Calculations on cubic TcTi (Pm-3m, cubic) with the RPA on formation and cohesion (on PBEsol's orbitals) (remark: from hcp Ti) yield a formation energy by the RPA of -0.46 eV per atom.
With r2SCAN+U, we obtain for cubic VMn3O4 (Pm-3m, cubic) an energy of formation of -2.00 eV/atom.
Calculations on ZnSnP2 (R3m) with HSE06 yield a calculated least direct gap of 0.51 eV. In experiments on ZnSnP2 (chalcopyrite, I-42d), the band gap is 1.45 eV (300 K, direct, undoped).
With PBE, we obtain for RbNaFe2O4 (Pc) an energy of formation of -1.49 eV/atom.
Calculations on perovskite VKF3 (Pm-3m, cubic) with r2SCAN+U yield a net moment of 0.00 μB/atom.
With r2SCAN, we obtain for trigonal KCdAu3C6N6 (P312, trigonal) a density of 4.46 g/cm³, an energy above competing phases of 248 meV/atom and a cohesive energy of 4.98 eV/atom.
Calculations on La2GeAs (Cmcm) with r2SCAN+rVV10 yield a density of 6.21 g/cm³, an energy above competing phases of 22 meV/atom, a cohesive energy of 5.27 eV/atom and a states at Fermi level of 0.41 per eV per atom.
Calculations on cubic Ba4As3 (I-43d, cubic) with HSEsol yield a calculated band gap of 0.00 eV.